We ran LDA on Co2GeSi (P21/m) and found that its average DOS within approximately ±0.4 eV of the Fermi level is 0.658 states/eV per atom, its near-E$_{F}$ spin polarization is -3.30 % and its largest local magnetic moment (spin contribution) is 0.084 Bohr magnetons.

When InBSb$_{2}$ (P$\bar{4}$m2) is calculated with PBE, the cell length a is 4.110 Å, the cell parameter along the c axis is 6.267 Å, the ρ$_{calc}$ is 5.790 g/cc, the average nearest-neighbor distance is 2.498 Å and the mean interatomic distance between indium and its 4 nearest neighbouring atoms is 2.797 Å.

We ran r²SCAN on a nanosheet of gallium selenide (remark: doubtful: it includes the strain energy of another functional's geometry) and found that its heat of formation is -0.69 eV per atom.

We ran MS2 on a nanosheet of molybdenum ditelluride (bilayer, 180° twist, Te on top of Mo) and found that its ionization potential (IP) is 4.97 eV.

We ran PBE on Al2InGaP2As2 (P3m1, #156) (3/3 superlattice) and found that its ρ$_{calc}$ is 3.968 g/cc, its average nearest-neighbor distance is 2.431 Å, its cell length a is 4.056 Å, its cell parameter along the c axis is 39.69 Å, its mean interatomic distance between gallium and its 4 nearest neighbouring atoms is 2.465 Å and its mean interatomic distance between indium and its 4 nearest neighbouring atoms is 2.562 Å.

When Ga$_{3}$Ta (I4/mmm) is calculated with PBE, the average DOS within approximately ±0.4 eV of the Fermi level is 0.260 states/eV per atom.

When Ti2MoWCN (Pmm2, #25) (2/2 superlattice) is calculated with PBE, the average DOS within approximately ±0.4 eV of the Fermi level is 0.721 states/eV per atom.

When AlScCu$_{2}$O$_{4}$ (P$\bar{3}$m1) (m/n superlattice, m = 1, n = 1) is calculated with PW91, the electron band mass is 0.61 m₀.

We ran rev-vdW-DF2 on a sheet of MoSe2 (two layers, turned 180°, Se over Se) and found that its electron affinity (EA) is 4.13 eV.

When a sheet of SnSb2Te4 (two layers, turned 180°, Te over Te) is calculated with rev-vdW-DF2, the cell length a is 4.334 Å, the average nearest-neighbor distance is 3.073 Å, the vertical distance between the top and bottom atoms is 26.23 Å and the interlayer separation d (center to center) is 15.06 Å.

When A-type scandium oxide is calculated with PBEsol, the electron band mass is 0.92 m₀.

We ran MACE-MPA-0+D3(BJ) (machine-learned potential) on GeSnO4 (P21/m) (remark: doubtful) and found that its heat of formation is -1.79 eV per atom.

We ran r²SCAN on Ga$_{4}$PAsSb$_{2}$ (Cm) and found that its cell volume per atom is 25.1 Å3/atom.

When InB$_{2}$P$_{2}$As (I$\bar{4}$m2) is calculated with PBE, the average DOS within approximately ±0.4 eV of the Fermi level is 0.062 states/eV per atom.

We ran MACE-MPA-0 (machine-learned potential) on gadolinium scandate (P3m1) (m/n superlattice, m = 3, n = 3) and found that its heat of formation is -3.53 eV per atom.

We ran PBEsol on PdCuAu (P2/m) (m/n superlattice, m = 1, n = 1) and found that its ρ$_{calc}$ is 14.04 g/cc, its average nearest-neighbor distance is 2.593 Å, its cell length a is 4.565 Å, its cell parameter along the b axis is 2.895 Å, its cell parameter along the c axis is 6.617 Å and its conventional unit-cell parameter β is 97.07 °.